r2SCAN+rVV10 predicts that the (0001) surface of Cs3Nb2Cl9 (P63/mmc) (ending in Cs over 3 Cl) has a sphere-integrated magnetic moment of the topmost niobium atoms of 0.54 μB.
DFT (r2SCAN) gives the (110) NbRhPt4 surface (No. 65) (Rh termination above Pt) an electron work function of 4.83 eV.
DFT (r2SCAN) predicts that the (001) surface of ScMnFe (Imma) (ending in 2 Fe over Sc) has an electron work function of 3.82 eV.
r2SCAN+rVV10 gives the (001) BaLa2S4 surface (No. 62) (S termination above S and Ba) a direction-averaged surface stress (tensile positive) of 0.1 N/m.
hybrid DFT (HSE06) gives the (001) chalcopyrite zinc silicon diarsenide surface (half a plane of As termination above ZnSi, from the bulk band edges) an ionization energy of 5.61 eV.
r2SCAN with HSE06 band edges predicts that fluorine at the selenium position (F_Se) in wurtzite-stannite copper zinc silicon selenide (site 2a at 0 0.35 0.87) has a charge-state transition level (1+/1-) referenced to the VBM of 1.17 eV and a charge-state transition level (1+/1-) under the CBM of 0.50 eV.
hybrid DFT (HSE06) predicts that a vacancy on the silver sublattice (V_Ag) in Ag2AlBSe4 (No. 82) (site 2c at 0 0.5 0.25) has a charge-state transition level (0/1-) referenced to the VBM of 0.12 eV and a charge-state transition level (0/1-) under the CBM of 2.24 eV.
hybrid DFT (HSE06) gives a tantalum–selenium defect pair (Ta_Mo–Se_S) in molybdenite (molybdenum(IV) sulfide) (No. 194) a pair binding energy (positive = bound) for (Se_S-Ta_Mo)^1- formed from Se_S^0 + Ta_Mo^1- of -0.06 eV.